Computed values

Calculations on tantalum niobium ruthenium nitride (TaNb2Ru2N5) in P3m1 with HSE06 hybrid DFT (remark: doubtful: it includes the strain energy of another functional's geometry) yield a ΔHf of -0.2 eV per atom. With HISS, we obtain for intermetallic Hf2Zr2Al3 in P6/mmm an average DOS within approximately ±0.2 eV of the Fermi level of 0.301 states/eV per atom. With DFT-LDA, we obtain for intermetallic Ca4AuCu in I422 (remark: doubtful: it includes the strain energy of another functional's geometry) a ΔHf of -0.3 eV per atom. Calculations on scandium indium aluminum nitride (ScInAlN3) in P3m1 with DFT-LDA (remark: doubtful) yield a directionally averaged hole effective mass (harmonic mean) of 0.689 m_0. With DFT (PBEsol), we obtain for ruthenium nickel palladium phosphide (Ru4NiPd3P4) in P-43m (remark: doubtful) an average DOS within approximately ±0.4 eV of the Fermi level of 0.509 states/eV per atom. Calculations on cesium sodium cadmium sulfide (CsNaCdS2) in I-4m2 with DFT (PBEsol) yield an electron band mass of 0.24 m_0. With PET-OMat-S (machine-learned potential), we obtain for hafnium molybdenum carbide (Hf2MoC3) in P-3m1 a lowest zone-center optical phonon frequency (negative if imaginary) of 104.9 1/cm. With r2SCAN meta-GGA, we obtain for intermetallic HfTiMnNi in P4mm (remark: without LO-TO splitting) a highest-frequency Γ mode without LO–TO splitting of 317 1/cm. Calculations on HgBe3S2Se2 in Pmm2 (+1.6% biaxial strain in the (001) plane) with SCAN+rVV10 yield an E(ε) − E(0) of 3.378 meV atom⁻¹ and an avg. in-plane stress (+ = tension) of 1.862 GPa. With r2SCAN meta-GGA, we obtain for Sc4In2CN in P-3m1 an average DOS within approximately ±0.2 eV of the Fermi level of 0.424 states/eV per atom. With PET-MAD-S 1.6 (machine-learned potential), we obtain for Ge2Sn2Si3C in Amm2 a ΔHf of 0.3 eV per atom. With HSE06 hybrid DFT, we obtain for titanium tantalum germanide (Ti2TaGe) in Fm-3m (lattice fixed to that of Ti2TaSn) a calculated band gap of 0.0 eV.